First-principles data

Sc4BSe3 (space group Cmmm)
functional: DFT-HSE06
theoretical electronic band gap: 0.00 eV

PdCuZn<sub>2</sub> (space group Fm-3m)
functional: GAM
E<sub>f</sub>: -0.34 eV atom⁻¹

PtNi<sub>2</sub>Si<sub>4</sub> (space group R-3m), at 3 GPa
functional: DFT-PBEsol
average volume per atom: 13.3 A^3/atom

Zn3STeSe (space group Cc)
functional: GW (G0W0 from r2SCAN)
theoretical electronic band gap: 2.56 eV

TeAsCl (space group P6<sub>3</sub>mc)
functional: DD-r2SCANH
theoretical smallest direct gap: 1.835 eV

BaCu<sub>2</sub>InS<sub>4</sub> (space group I222)
functional: DFT-HSE06
DOS within ~0.2 eV of E<sub>F</sub>: 0.347 states/eV per atom

CaCd<sub>5</sub> (space group P6/mmm)
functional: DFT-r2SCAN
crystallographic density D<sub>x</sub>: 6.955 g/cm³
average nearest-neighbour interatomic distance: 3.011 angstrom
lattice parameter a: 5.897 angstrom
cell parameter along the c axis: 4.774 angstrom
mean radius of the first coordination shell around the cadmium site: 2.937 angstrom

Tl<sub>4</sub>Au<sub>4</sub>Se<sub>2</sub>TeS (space group Imm2)
functional: DFT-PBEsol
m<sub>e</sub>*: 0.31 m_0

SrMgAu<sub>2</sub>Si<sub>2</sub> (space group P-3m1)
functional: HSEsol+SOC
average volume per atom: 19.6 A^3/atom

Cd2PbS2Te (space group Imm2)
functional: DFT-PBEsol
remark: doubtful: it relaxed to a cell whose proportions differ from the given one's by over 8%
polycrystalline shear modulus in the Voigt-Reuss-Hill approximation: 10.79 GPa
polycrystalline Young's modulus (Hill): 28.76 GPa
ν (Hill average): 0.333
longitudinal sound speed in the polycrystalline material: 2.660 km s⁻¹
polycrystalline transverse sound velocity: 1.331 km s⁻¹

NaLuPo<sub>2</sub> (space group R-3m), +1.6% uniaxial strain along [11-20]
functional: DFT-PBEsol
remark: doubtful
static k value: 18.3

InB<sub>4</sub>NSb<sub>4</sub> (space group R3m)
functional: DFT-PBEsol
average volume per atom: 17.6 A^3/atom